First-principles data

formula	symmetry	case	method	calculated VBM–CBM gap [eV]	measured
ordered Hf$_{0.5}$Zr$_{0.5}$Se$_{2}$	-	2D sheet, biaxially strained in plane by +1%	GGA-PBE	0.5	-
PtSSe	-	2D sheet, using the SnSSe cell parameters	HSE06@PBE	1.9	-
NaCuH2S2	Pccm	-	PBE+D3	1.7	-
matlockite-type SrFBr	-	-	GW (G0W0@PBE)	7.6	-
ordered Ta$_{0.25}$Nb$_{0.75}$Co$_{2}$	P3m1, no. 156	FM spin arrangement	GGA-PBEsol	0.0	-
Al2PSb	P-4m2	-1.2% uniaxial strain along [100]	HSE	1.1	-
La$_{2}$MgP$_{2}$Te	P$\bar{6}$m2, no. 187	-	HSE06@PBE	1.9	-
MgSrH$_{4}$	P4/mmm, no. 123	-	HSE	0.0	-
SnMn$_{3}$N	R$\bar{3}$m, no. 166	-	LDA	0.0	-
HgKRbO$_{2}$	I4mm, no. 107	ε_[001] = -1.2%, uniaxial	PBE0@PBE	4.3	-
ordered Hf$_{0.5}$Ti$_{0.5}$O$_{2}$	P4/nbm, no. 125	-1.6% isotropic strain within the (001) plane	GGA-PBEsol	3.0	Hf0.5Ti0.5O2 (orthorhombic, Pbcn): optical gap 3.42 eV (film, as deposited, indirect allowed transition, XPS Hf:Ti 0.48:0.52, optical absorption)
Rb5CuSe3	P-62m	-	r²SCAN	0.6	-
ordered Mg$_{0.5}$Cd$_{0.25}$Zn$_{0.25}$O	P4mm, no. 99	P4mm configuration, 29% heteroatomic pairs	PBE+D3	0.4	-
Sb2S2Te	I41md	-	HSE06@PBE	1.5	-
dolomite CaMgC2O6	R-3	-	PBE0@PBE	8.1	-
TlSbSn$_{2}$O$_{6}$	Amm2, no. 38	-	GGA-PBEsol	0.9	-
ordered InP$_{0.25}$Sb$_{0.75}$	Cm, no. 8	under biaxial strain of +2.4% in the (010) plane, other dimensions fixed	PBE+D3(BJ)	0.0	-
SnSb2Te4	-	sheet, -1.2% biaxial strain in its plane	HSE	0.8	-
B4SbP3	P-43m	+3% biaxial strain in the (110) plane	PBE+D3(BJ)	0.7	-
SnSi3	P3m1	+3.6% uniaxial strain along [1-100]	HSE	0.2	-
ordered Li$_{2}$CdSn$_{0.5}$Ge$_{0.5}$S$_{4}$	Pm, no. 6	-	PBE0@PBE	3.9	-
Mg3CdO4	Pm-3m	-1% biaxial strain in the (001) plane	HSE06@PBE	2.6	-
VAlO$_{4}$	I$\bar{4}$m2, no. 119	-	GGA-PBEsol	0.5	-
Pb3SnNb2O9	P4/mmm	-	vdW-DF-cx	0.0	-
TiS$_{2}$	-	2D sheet	HSEsol	0.5	-
SnS2	-	sheet	GGA-PBEsol	1.5	-
AlInZn$_{3}$O$_{6}$	R3m, no. 160	under an applied pressure of 10 GPa	SCAN	0.0	-
RuTiSr2O6	P4/mmm	lattice parameters set to Sr2HfRuO6 values	r²SCAN	0.0	-
NbZrHf$_{2}$O$_{8}$	Pmm2, no. 25	ε_[100] = +0.75%, uniaxial	LDA	0.0	-
ZrS$_{2}$	P4$_{2}$/nmc, no. 137	-	HSE06@PBE	1.9	ZrS2 (1T, P-3m1): band gap 1.68 eV
NbRh3	Pm-3m	-	GGA-PBEsol	0.0	-
Al$_{2}$InPAs$_{2}$	Imm2, no. 44	-	GGA-PBE	1.3	-